HSE06 predicts that CuPd2S4 (Fd-3m) has a theoretical Eg of 0.00 eV.

HSE06 predicts that monoclinic K3Cu3Ta2Se8 (C2/c) has a theoretical Eg of 2.71 eV.

r2SCAN predicts that orthorhombic CaIrAl (Pbcm) has a theoretical Eg of 0.00 eV.

HSE06 gives tetragonal SrCu6Sn2 (P4/mmm) a theoretical Eg of 0.00 eV.

HSE06 predicts that monoclinic C18H12CoN2S2 (P2_1/c) has a theoretical Eg of 2.05 eV.

r2SCAN+U predicts that tetragonal KPuSnCl6 (P4_2nm) has a theoretical Eg of 1.97 eV.

HSE06 predicts that monoclinic NaEu2Te3 (C2/c) has a theoretical Eg of 0.00 eV.

HSE06 gives monoclinic KLiSrCl4 (P2_1/m) a theoretical Eg of 6.45 eV.

HSE06 gives C13H11F6N4P (P21/m) a theoretical Eg of 4.35 eV.

HSE06 predicts that monoclinic C10H8AgClN2 (C2/c) has a theoretical Eg of 2.68 eV.

r2SCAN predicts that tetragonal RaAu2F8 (I-4) has a theoretical Eg of 3.14 eV.

HSE06 gives orthorhombic AgRhF7 (Pnma) a theoretical Eg of 1.95 eV.

HSE06 predicts that FeON (I4/mmm) has a theoretical Eg of 1.44 eV.

HSE06 gives Rb3H3As2O8 (P1) a theoretical Eg of 5.79 eV.

r2SCAN gives hexagonal Sc2Pd12Ge7 (P-6) a theoretical Eg of 0.00 eV.

HSE06 gives tetragonal Ir2CrGe (I4/mmm) a theoretical Eg of 0.00 eV.